DFT results

crystal	symmetry	case	method	remark	surface energy [J/m²]
Bi2In6Au(1 1 0) surface	P2/m	7.6 Å film	LDA	doubtful: it includes the strain energy of another functional's geometry	0.5
Sn4Co(0 1 0) surface	Ccce	17.2 Å film	HSE	doubtful: it includes the strain energy of another functional's geometry	0.6